Simulation summary

ZrV3C4 (space group Pmm2) (on the lattice of TiV3C4) was studied in r²SCAN+rVV10, where its density of states within about 0.2 eV of the Fermi energy equals 0.448 states/eV per atom.

Within BEEF-vdW, ZrGa₂ (space group Cmcm, No. 63) is found to have a density of states within about 0.2 eV of the Fermi energy of 0.618 states/eV per atom.

Within WC, InGa₃VSb₅ (space group R3m, No. 160) is found to have a density of states within about 0.2 eV of the Fermi energy of 0.291 states/eV per atom, a spin polarization near the Fermi level of 78.70 % and a largest on-site spin moment of 2.395 Bohr magnetons.

Within r2SCAN, Ag₃BiS₄ (space group I-42m, No. 121) (same cell size and shape as Ag₃BiSe₄) is found to have a density of states within about 0.2 eV of the Fermi energy of 0.396 states/eV per atom.

BaCa (space group P-3m1) was studied in PBEsol, where its density of states within about 0.2 eV of the Fermi energy equals 1.501 states/eV per atom, its direction-averaged Drude plasma frequency equals 2.664 eV, its basal-plane Drude plasma energy ħω_p equals 2.768 eV, its free-carrier plasma energy in the c direction equals 2.442 eV, its (ρλ)_avg over directions equals 22.55 10⁻¹⁶ Ω m² and its ρλ perpendicular to the c-axis equals 21.94 10⁻¹⁶ Ω m².

HfV₃CN₃ (space group Amm2, No. 38) was studied in r²SCAN+SOC, where its density of states within about 0.2 eV of the Fermi energy equals 0.524 states/eV per atom.

Within LDA, Cd₆PtAg (space group Amm2, No. 38) is found to have a density of states within about 0.2 eV of the Fermi energy of 0.287 states/eV per atom.

Within HISS+SOC, BaRh2GeAs (space group I4mm) (+1.5% biaxial strain in the (001) plane) is found to have a density of states within about 0.2 eV of the Fermi energy of 0.319 states/eV per atom, an energy relative to the unstrained structure of 5.530 meV atom⁻¹ and a mean biaxial stress (tension positive) of 2.481 GPa.